Computed values

formula; space group; system; theory; remark; result
CuLaP; I4_1md; on the lattice of LaRhP; r2SCAN; -; "DOS within ~0.2 eV of E_F 0.630 states/eV per atom; Drude ħω_p (rms average over x, y and z) 2.813 eV; Drude plasma frequency for light polarized in the basal plane 2.970 eV; intraband plasma frequency ω_p (E ∥ c) 2.469 eV; mean ρ_0 × λ over crystal directions 20.53 10⁻¹⁶ Ω m²; basal-plane ρλ 18.82 10⁻¹⁶ Ω m²"
Zr2Nb3Sc; P-62m; -; r2SCAN+SOC; -; DOS within ~0.2 eV of E_F 1.169 states/eV per atom
AuTa; P4/nmm; +2.4% uniaxial strain along [100], other dimensions held; r2SCAN; -; "DOS within ~0.2 eV of E_F 0.710 states/eV per atom; average electron speed at the Fermi level 5.422 10⁵ m/s; elastic strain energy 9.140 meV per atom; uniaxial tensile stress (negative in compression) 6.045 GPa"
ordered Hf0.25Zr0.25Ti0.5N; Cmmm; -; rSCAN; -; DOS within ~0.2 eV of E_F 0.422 states/eV per atom
MnIrCaSi2; I-4m2; -; PBEsol+SOC; -; "DOS within ~0.2 eV of E_F 0.403 states/eV per atom; maximum local spin moment 2.511 μ_B; largest single-atom μ_orb (magnitude) 0.078 μ_B"
Ti3TaC4; Cmmm; -; LDA+SOC; -; DOS within ~0.2 eV of E_F 0.251 states/eV per atom
Co4FeGe3; P4/mmm; -; WC; -; "DOS within ~0.2 eV of E_F 0.882 states/eV per atom; spin polarisation near the Fermi level -47.18 %; maximum local spin moment 2.780 μ_B"
Ga2IrRuLu; I-4m2; on the lattice of LaRuIrGa2; r2SCAN; -; "DOS within ~0.2 eV of E_F 0.284 states/eV per atom; Drude ħω_p (rms average over x, y and z) 2.036 eV; Drude plasma frequency for light polarized in the basal plane 2.263 eV; intraband plasma frequency ω_p (E ∥ c) 1.482 eV; mean ρ_0 × λ over crystal directions 49.13 10⁻¹⁶ Ω m²; basal-plane ρλ 40.31 10⁻¹⁶ Ω m²"
ZnCuAuRh; Pmmm; -; rMS-RPBEl; -; "DOS within ~0.2 eV of E_F 0.561 states/eV per atom; average electron speed at the Fermi level 4.327 10⁵ m/s"
AlCu2Ag; I-4m2; -; r2SCAN+SOC; -; "DOS within ~0.2 eV of E_F 0.298 states/eV per atom; average electron speed at the Fermi level 10.32 10⁵ m/s"
Ti3Ta3Ge2Si; P-62m; -; r2SCAN; -; DOS within ~0.2 eV of E_F 0.746 states/eV per atom
CuRh2MgB; P4/mmm; -; SCAN; doubtful; DOS within ~0.2 eV of E_F 0.105 states/eV per atom
Ni3IrY2; R-3m; -; LDA (VWN); -; DOS within ~0.2 eV of E_F 0.922 states/eV per atom
NaSbS3; Cmc2_1; -; r2SCAN+D3(BJ); doubtful: it relaxed to a cell whose proportions differ from the given one's by over 8%; DOS within ~0.2 eV of E_F 0.258 states/eV per atom
CaPtSi; P4/nmm; -; PBEsol; -; "DOS within ~0.2 eV of E_F 0.572 states/eV per atom; Drude ħω_p (rms average over x, y and z) 4.400 eV; Drude plasma frequency for light polarized in the basal plane 5.010 eV; intraband plasma frequency ω_p (E ∥ c) 2.807 eV; mean ρ_0 × λ over crystal directions 13.64 10⁻¹⁶ Ω m²; basal-plane ρλ 10.35 10⁻¹⁶ Ω m²"
GaZr2Sb3; P-4m2; +3.6% shear strain between [100] and [001]; r2SCAN; -; "DOS within ~0.2 eV of E_F 0.345 states/eV per atom; elastic strain energy 5.061 meV per atom; shearing stress (τ) 2.001 GPa"
Al3InLa; I4mm; -; OFR2; -; DOS within ~0.2 eV of E_F 0.515 states/eV per atom
Heusler Fe2MnSi; -; -; HLE17; -; "DOS within ~0.2 eV of E_F 1.096 states/eV per atom; average electron speed at the Fermi level 2.769 10⁵ m/s; spin polarisation near the Fermi level -59.59 %; maximum local spin moment 2.978 μ_B"
ZnAuMg; Pm; on the lattice of MgRhZn; WC; -; DOS within ~0.2 eV of E_F 0.226 states/eV per atom
SnNbGe2; Pmc21; -; AM05; -; DOS within ~0.2 eV of E_F 0.272 states/eV per atom
SnNbSr2O6; I4/m; -; SOGGA; -; DOS within ~0.2 eV of E_F 0.192 states/eV per atom
TiTaCr4; F-43m; +2% biaxial strain in the (110) plane, other dimensions held; r2SCAN; -; "DOS within ~0.2 eV of E_F 0.580 states/eV per atom; elastic strain energy 17.17 meV per atom; mean in-plane stress σ_∥ (positive = tensile) 9.782 GPa"
VWCu2; Cmmm; -; r2SCAN; -; "DOS within ~0.2 eV of E_F 1.068 states/eV per atom; average electron speed at the Fermi level 3.216 10⁵ m/s; Drude ħω_p (rms average over x, y and z) 5.973 eV; mean ρ_0 × λ over crystal directions 6.037 10⁻¹⁶ Ω m²"
A15-type V3Ge; -; -; rVV10; -; DOS within ~0.2 eV of E_F 1.586 states/eV per atom